First-principles data

crystal, space group, case, theory, remark, result
defect chalcopyrite HgAl2Se4, I-4, Se vacancy, r²SCAN with HSE06 band edges, -, transition level above valence band (+2/0) 1.05 eV; transition level below conduction band (+2/0) 1.36 eV; transition level above valence band (0/-1) 2.15 eV; transition level below conduction band (0/-1) 0.26 eV
Ca2MnPt3, R-3m, "(01-12) surface, ending in half a plane of Ca over 2 Pt", DFT (r2SCAN), -, work function 3.22 eV
InGaZnO4, #10, "(Al(Zn) + F(i)) complex, ordered alloy", hybrid DFT (HSE06), F_i can rearrange into a lower defect, binding energy (positive if they attract) (Fermi level at mid-gap) 0.75 eV; binding energy (positive if they attract) (Fermi level at the conduction band's bottom) 0.75 eV; binding energy (positive if they attract) (between neutral defects) 2.83 eV
MnAuSb, #216, dilute Al solute, DFT (r2SCAN), it replaces Sb, heat of solution at saturation 0.00 eV; change of volume -8.3 Å³ per solute atom
CaRuZn(001) surface, #74, "2 Zn termination above Ca and, on the other side, Ca termination above 2 Ru", DFT (r2SCAN), -, mean surface energy 1.22 J/m²; mean tensile surface stress averaged over directions 1.9 N/m
Os4Al13, C2/m, "Al migration by the interstitial mechanism, path: the easiest", r²SCAN on a learned potential's paths, -, migration barrier 0.34 eV
BiIn2Se4, #126, "H(i), growth conditions giving the lowest defect formation energy", r²SCAN+rVV10 with HSE06 band edges, -, formation energy with Fermi level in mid gap 1.53 eV
Sr2BN2Cl, Pnma, "(101) surface, ending in Sr over N, Cl and B", DFT (r2SCAN), -, outer atoms move out from slab middle (Sr) -0.54 Å
B-Ta2O5, #15, Ir(Ta), hybrid DFT (HSE06), -, transition level above valence band (0/-1) 2.14 eV; transition level below conduction band (0/-1) 2.57 eV; transition level above valence band (-1/-2) 2.63 eV; transition level below conduction band (-1/-2) 2.08 eV
Ca(SCN)2, #15, "V(S), in equilibrium with the host's decomposition products", r²SCAN with HSE06 band edges, further charges may be stable, formation energy with Fermi level in mid gap 1.49 eV
Sr2Ca(BO3)2(11-2) surface, #12, O termination above SrO, DFT (r2SCAN), -, tensile surface stress averaged over directions 0.0 N/m
Hf3Nb2Ga3(0001) surface, #193, half a layer of Nb termination above Hf3Ga3, DFT (r2SCAN), -, tensile surface stress averaged over directions 1.0 N/m
polar orthorhombic HfO2, -, "diffusion of the Ta(Hf)-V(Hf) complex, triply negative", hybrid DFT (HSE06), -, migration barrier (along [0 0 1]) 2.79 eV; top of the highest hop in which the guest moves 2.46 eV
rhombohedral LaGaO3, R-3c, "(10-11) surface, ending in half a plane of LaO over O", DFT (r2SCAN), -, empty surface states below conduction bottom 0.59 eV; tensile surface stress averaged over directions 0.5 N/m
Sr10Bi4O3(001) surface, #139, "Sr2O termination above SrBi and, on the other side, SrBi termination above O", r²SCAN+rVV10, -, mean surface energy 0.27 J/m²; mean tensile surface stress averaged over directions 1.5 N/m
BaNb2O6, Pbam, Mo on Nb's site, r²SCAN with HSE06 band edges, -, zero phonon line (hole capture at charge 0) 3.15 eV; relaxation energy (hole capture at charge 0) 0.88 eV; mean phonon energy (hole capture at charge 0) 80 meV; lower bound on the Huang Rhys factor (hole capture at charge 0) 10.9; classical barrier to nonradiative capture (hole capture at charge 0) 1.47 eV; emission peak if radiative (hole capture at charge 0) 2.27 eV
C14H26Cu2N4O10(11-1) surface, #2, H (out of HO) termination above O (out of HO) and H2O, r²SCAN+rVV10, -, surface energy 0.21 J/m²
Y4IrIn, F-43m, "(110) surface, ending in In over 5 Y and, on the other side, ending in Y6Ir2In2 over In", DFT (r2SCAN), -, mean surface energy 1.20 J/m²; mean tensile surface stress averaged over directions 0.5 N/m
In4SeS3, Pmn21, -, r²SCAN+rVV10, -, layer thickness between outermost nuclei 6.55 Å; layer spacing in the crystal 9.60 Å; shortest contact between layers 3.79 Å
TaMn2B4(011) surface, #71, Ta termination above Mn, DFT (r2SCAN), -, work function 4.13 eV
AgCu2SbSe4(101) surface, #121, half a layer of Ag termination above Se, DFT (r2SCAN), -, outer atoms move out from slab middle (Ag) -1.14 Å
witherite (BaCO3), #62, Ba(i), hybrid DFT (HSE06), further charges may be stable, transition level above valence band (+2/0) 4.94 eV; transition level below conduction band (+2/0) 1.33 eV
ZnSe1−xOx (x = 0.073), #216, random alloy, hybrid DFT (HSE06), -, calculated band gap 1.95 eV
Al2BiSb, #122, "C(Bi), growth conditions giving the lowest defect formation energy", r²SCAN+rVV10 with HSE06 band edges, -, formation energy with Fermi level in mid gap 1.65 eV